compound & symmetry & system & lab value & functional & remark & result \\
\hline
Hf2Pd2AlBi & I-42d & - & - & DFT (r2SCAN) & - & theoretical density 10.66 g/cm3; formation energy ΔE_cp relative to the most competing phases 14 meV atom⁻¹; atomization energy per atom 5.09 eV/atom \\
BaMgF4 & P-62m, hexagonal & - & - & DFT (r2SCAN) & - & net spin moment 0.00 μ_B/atom \\
Cu2B2S3 & P31m, trigonal & - & - & DFT (PBE) & - & formation enthalpy -0.26 eV/atom \\
pyrite FeS2 & - & - & density 5.02 g/cm³ (pyrite), cohesive energy 1152.1 kJ/mol (298 K) & DFT (PBE) & - & theoretical density 5.05 g/cm3; formation energy ΔE_cp relative to the most competing phases 10 meV atom⁻¹; atomization energy per atom 4.20 eV/atom \\
KZr3Sb5 & P6/mmm, hexagonal & - & - & DFT (r2SCAN) & - & theoretical density 5.31 g/cm3; formation energy ΔE_cp relative to the most competing phases 239 meV atom⁻¹; atomization energy per atom 3.87 eV/atom; density of states at the Fermi energy 0.53 per eV per atom \\
Na2OsCl6 & P21/c, monoclinic & - & Na2OsCl6 (phase not stated): formation enthalpy -1237.6 kJ/mol & DFT (r2SCAN) & - & formation enthalpy -1.30 eV/atom \\
CoZnGe & Imm2, orthorhombic & - & - & DFT (r2SCAN) & - & mean atomic volume 14.1 Å³/atom \\
PtSnI6 & R3, rhombohedral & gap: HSE06, wavelength: 589, thickness: 500 & - & r²SCAN+rVV10 with independent particles and HSE06's gap & - & IPA optical dielectric constant 9.19 \\
VO(PO4) & P-1, triclinic & - & - & r²SCAN+rVV10 & - & bulk elastic modulus 60 GPa \\
Cs2KTiF6 & I4/mmm, tetragonal & - & - & DFT (r2SCAN) & the magnetic order is undecided & maximum atomic magnetic moment μ_max 0.70 μB; volume magnetization μ_0M 0.06 T; E(lowest non-FM order) − E(FM) 0.0 meV per magnetic atom \\
Sr5Lu8O17 & C2/m, monoclinic & - & - & r²SCANh & - & theoretical electronic band gap 4.38 eV \\
MgNbS2Cl & P3m1 & - & - & hybrid DFT (HSE06) & - & theoretical electronic band gap 1.29 eV \\
Ra2CeO4 & I4/mmm, tetragonal & - & - & hybrid DFT (HSE06) & - & theoretical electronic band gap 4.20 eV \\
(NS2F4)(BrF2) & P1, triclinic & - & - & rev-vdW-DF2 & - & theoretical density 2.46 g/cm3; formation energy ΔE_cp relative to the most competing phases 230 meV atom⁻¹ \\
NH4(HF)2F & Imm2, orthorhombic & - & - & DFT (r2SCAN) & - & mean atomic volume 8.5 Å³/atom \\
FeMoO(PO4) & C2/c, monoclinic & - & - & r²SCAN+U & - & theoretical density 4.54 g/cm3; formation energy ΔE_cp relative to the most competing phases 8 meV atom⁻¹ \\